amorphous InGaZnO4 of low density (5.24 g/cm³), O atom (bonded to 2 In and 2 Zn; 3.10 Å from the defect) at interstitial H (charge -1; as H on metal; nearest metals In at 1.8 Å, In at 1.9 Å, Zn at 2.8 Å, Zn at 3.0 Å and Zn at 3.3 Å) by r²SCAN (remark: not checked against measurements; a learned potential made the glass; usually not the lowest form at this charge; includes a lasting rearrangement of the glass; without the cell's charged background, about 0.2 eV higher per unit of positive charge; with the core hole its sign may differ) -> O 1s binding energy shift in the initial-state approximation, relative to the O mean in the pristine film -0.02 eV, initial-state O 1s core-level shift (CLS) from the same atom's binding energy in the pristine structure -0.15 eV